Simulation summary

revPBE gives Sr$_{2}$ZrNbO$_{6}$ (P4/mmm, tetragonal) (at 8 GPa) a DOS within ~0.2 eV of E$_{F}$ of 0.215 states/eV per atom.
LAK gives Hf2ZrTiN4 (P2/m) (-1.5% biaxial strain in the (001) plane) a DOS within ~0.2 eV of E$_{F}$ of 0.383 states/eV per atom, a strain energy of 8.047 meV/atom and a mean biaxial stress (tension positive) of -7.159 GPa.
DFT-PBE gives MgHfSb$_{2}$ (R$\bar{3}$m, rhombohedral) a DOS within ~0.2 eV of E$_{F}$ of 0.315 states/eV per atom and a Fermi-surface average of v$_{F}$ of 6.076 10⁵ m/s.
DFT (LDA) gives body-centered cubic Ta a DOS within ~0.2 eV of E$_{F}$ of 1.373 states/eV per atom and a Fermi-surface average of v$_{F}$ of 5.901 10⁵ m/s.
DFT-PBE predicts that CaCoNiSb$_{2}$ (I$\bar{4}$m2, tetragonal) has a DOS within ~0.2 eV of E$_{F}$ of 0.790 states/eV per atom, a spin polarization near the Fermi level of -33.15 % and a highest spin moment of any atom of 0.615 Bohr magnetons.
revPBE gives WTiO$_{4}$ (Cmmm, orthorhombic) (+0.75% biaxial strain in the (001) plane) a DOS within ~0.2 eV of E$_{F}$ of 0.643 states/eV per atom, a strain energy of 1.467 meV/atom and a mean biaxial stress (tension positive) of 2.818 GPa.
DFT (LDA) gives AuCuSn$_{2}$ (P$\bar{3}$m1, trigonal) (+0.8% biaxial strain in the (0001) plane) a DOS within ~0.2 eV of E$_{F}$ of 0.311 states/eV per atom, a Fermi-surface average of v$_{F}$ of 11.69 10⁵ m/s, a strain energy of 1.470 meV/atom and a mean biaxial stress (tension positive) of 1.392 GPa.
DFT-PBEsol predicts that IrO2 (P42/mnm) (at 4 GPa) has a DOS within ~0.2 eV of E$_{F}$ of 0.466 states/eV per atom, a ħω_p (directional average) of 3.975 eV, a ħω_p,ab of 4.281 eV, a c-axis Drude plasma frequency of 3.279 eV, an orientation-averaged ρλ product of 11.76 10⁻¹⁶ Ω m² and an ab-plane ρ × λ of 10.55 10⁻¹⁶ Ω m².
DFT (LDA) predicts that Hf$_{4}$Zr$_{3}$Sn (Pmm2, orthorhombic) (-1.5% uniaxial strain along [010]) has a DOS within ~0.2 eV of E$_{F}$ of 0.874 states/eV per atom, a strain energy of 2.019 meV/atom and a longitudinal stress in uniaxial tension (+) or compression (−) of -2.302 GPa.
vdW-DF-cx predicts that HfV (P$\bar{6}$m2, hexagonal) has a DOS within ~0.2 eV of E$_{F}$ of 1.389 states/eV per atom, a Fermi-surface average of v$_{F}$ of 2.435 10⁵ m/s, a spin polarization near the Fermi level of 46.39 % and a highest spin moment of any atom of 1.011 Bohr magnetons.
DFT-r2SCAN predicts that Fe$_{5}$PtNi$_{4}$ (P4/mmm, tetragonal) has a DOS within ~0.2 eV of E$_{F}$ of 0.603 states/eV per atom, a spin polarization near the Fermi level of -53.63 % and a highest spin moment of any atom of 2.995 Bohr magnetons.
DFT-PBEsol predicts that Cu$_{6}$GaPb (Pmm2, orthorhombic) has a DOS within ~0.2 eV of E$_{F}$ of 0.292 states/eV per atom.
rSCAN predicts that Ag5NiSn2 (Pm) (+1% biaxial strain in the (100) plane) has a DOS within ~0.2 eV of E$_{F}$ of 0.363 states/eV per atom.
DFT-PBEsol gives VC (P-6m2) (-1% biaxial strain in the (0001) plane) a DOS within ~0.2 eV of E$_{F}$ of 0.910 states/eV per atom, a Fermi-surface average of v$_{F}$ of 2.599 10⁵ m/s, a spin polarization near the Fermi level of -11.92 %, a highest spin moment of any atom of 0.433 Bohr magnetons, a strain energy of 3.332 meV/atom and a mean biaxial stress (tension positive) of -5.708 GPa.
DFT-PBEsol gives C49 TiSi$_{2}$ (Cmcm, orthorhombic) (-1.5% uniaxial strain along [010]) a DOS within ~0.2 eV of E$_{F}$ of 0.261 states/eV per atom, a strain energy of 2.026 meV/atom and a longitudinal stress in uniaxial tension (+) or compression (−) of -2.998 GPa.
DFT-PBE predicts that L12 Ni$_{3}$Fe has a DOS within ~0.2 eV of E$_{F}$ of 0.733 states/eV per atom, a spin polarization near the Fermi level of -57.77 % and a highest spin moment of any atom of 2.864 Bohr magnetons. In experiments on it, the ordered moment is 3.1 μB (single crystal, for Fe, 300 K, atomically ordered, neutron scattering).